Al8 Au4 Ba1 Si1 [#99] / r²SCAN / states at Fermi level with spin-orbit coupling 0.25 per eV per atom
Ir1 Pd1 V2 [#123] / r²SCAN / field gradient Vzz (V) 2.95 ×10²¹ V/m² / field gradient's asymmetry (V) 0.00 / quadrupole coupling size (V) 3.71 MHz / highest NQR line (V) 0.795 MHz / field gradient Vzz (Pd) 2.37 ×10²¹ V/m² / field gradient's asymmetry (Pd) 0.00
Ag$_{2}$Cr$_{2}$O$_{7}$ (silver dichromate) [#2] / r²SCAN / nearest neighbours (Cr–O) 1.60 Å / nearest neighbours (Ag–O) 2.31 Å
Au1 In1 Nb2 [#139] / r²SCAN / mean interband ε2 from 800 to 2500 nm 22
Al9 Ba3 Pd2 [#71] / r²SCAN / interband ε2 (0.5 eV) 35 / interband ε2 (0.75 eV) 35 / interband ε2 (1 eV) 28 / interband ε2 (1.25 eV) 24 / interband ε2 (1.5 eV) 24 / interband ε2 (2 eV) 22
Cl12 N1 Sc7 [#148] / HSE06 / sizes of the largest moments within atomic spheres (Sc) 0.45 μB
Ag1 O8 Rb1 Tc2 [#12] / r²SCAN / electron mass (along b) 3.3 m_e / electron mass (at 8° from a) 3.8 m_e / electron mass (at 8° from the normal to the ab plane) 6.1 m_e
B2 Ru5 Sc2 Si1 [#127] / r²SCAN / mean Bader basin volume (Sc) 9.5 Å³ / mean Bader basin volume (Ru) 16.3 Å³ / mean Bader basin volume (Si) 11.7 Å³ / mean Bader basin volume (B) 7.8 Å³
K2 Np3 O12 Ti1 [#166] / r²SCAN / mean electron effective mass 3.70 electron masses
In1 Ir4 La8 [#12] / r²SCAN / shear modulus 15.0 GPa / Young's modulus 40.7 GPa / Poisson ratio 0.36 / density 8.22 g/cm³ / hydrostatic bulk modulus 46.0 GPa / universal anisotropy index 0.83
Ce2 P1 S1 [#141] / r²SCAN / mean interband ε2 from 800 to 2500 nm 11
B1 Hf2 N1 [#63] / r²SCAN / states at Fermi level with spin-orbit coupling 0.25 per eV per atom / cohesive energy with spin-orbit coupling 7.10 eV/atom